At the DFT-r2SCAN level, Th$_{7}$Ru$_{3}$ [#186] shows a V/N of 27.1 Å3/atom.
At the DFT-r2SCAN level, Y8Sn5Sb [I-4] shows a V/N of 28.6 Å3/atom.